DFT results

Formula  Space group  Case  Method  Static dielectric constant
orthorhombic K2S3  Cmc2_1, #36  +3% equibiaxial strain in (001), other strain components zero  PBEsol  8.2